Task: estimate the DFT-PBEsol result for YPt2AlP (P4/nmm).
Answer: minimum optical phonon frequency ω_min at the Γ point (imaginary modes negative) 55.56 cm^-1

Q: What does PET-MAD-S 1.6 (machine-learned potential) give for MgReN2 (P63/mmc)?
A: The minimum optical phonon frequency ω_min at the Γ point (imaginary modes negative) is 83.56 cm^-1.

Q: What does SevenNet-0 (machine-learned potential) give for PdCo3Ge2Si2 (Pm)?
A: The minimum optical phonon frequency ω_min at the Γ point (imaginary modes negative) is 93.49 cm^-1.

Task: estimate the PW91 result for WRu (P4/mmm).
Answer: minimum optical phonon frequency ω_min at the Γ point (imaginary modes negative) 133.4 cm^-1

Task: estimate the PET-OMAD-S (machine-learned potential) result for W3TaSi8 (P2/m).
Answer: minimum optical phonon frequency ω_min at the Γ point (imaginary modes negative) 134.4 cm^-1

Task: estimate the PET-OMAD-S (machine-learned potential) result for TaWGe4 (Cmmm).
Answer: minimum optical phonon frequency ω_min at the Γ point (imaginary modes negative) 117.4 cm^-1

Q: What does SevenNet-0 (machine-learned potential) give for BaY2FeO5 (Immm)?
A: The minimum optical phonon frequency ω_min at the Γ point (imaginary modes negative) is 38.29 cm^-1.

Task: estimate the DFT-PBEsol result for Na2La2Si3O10 (I4/mmm).
Answer: minimum optical phonon frequency ω_min at the Γ point (imaginary modes negative) 85.34 cm^-1

Task: estimate the DFT-PBEsol result for Zr2Ga (I4/mcm).
Answer: minimum optical phonon frequency ω_min at the Γ point (imaginary modes negative) 84.28 cm^-1

Task: estimate the PBE+D3(BJ) result for β-indium monoselenide.
Answer: minimum optical phonon frequency ω_min at the Γ point (imaginary modes negative) 10.51 cm^-1

Q: What does PET-OMat-S (machine-learned potential) give for PtNiSi (F-43m) (at p = 5 GPa)?
A: The minimum optical phonon frequency ω_min at the Γ point (imaginary modes negative) is 191.2 cm^-1.

Q: What does MACE-MPA-0+D3(BJ) (machine-learned potential) give for O3-sodium chromite (ε = -3% along [1-100], all other strain components zero) (remark: not the ground state)?
A: The minimum optical phonon frequency ω_min at the Γ point (imaginary modes negative) is 186.9 cm^-1.

Q: What does DFT-PBE give for ordered Mg0.5Zn0.5O (Pmn21) ((001) plane strained biaxially by +1.6%)?
A: The minimum optical phonon frequency ω_min at the Γ point (imaginary modes negative) is 115.1 cm^-1, the orientationally averaged electronic relative permittivity εr,∞ is 3.754 and the mean long-wavelength refractive index is 1.937.

Task: estimate the DFT-PBEsol result for Mg3GaAs (Pm-3m).
Answer: minimum optical phonon frequency ω_min at the Γ point (imaginary modes negative) -109.7 cm^-1

Q: What does PET-OMat-S (machine-learned potential) give for Y2MnFeO6 (P-6m2) (remark: not the ground state)?
A: The minimum optical phonon frequency ω_min at the Γ point (imaginary modes negative) is 79.32 cm^-1.

Q: What does rev-vdW-DF2 give for titanium aluminide (Cmmm) (in the MoAl lattice)?
A: The minimum optical phonon frequency ω_min at the Γ point (imaginary modes negative) is 124.1 cm^-1.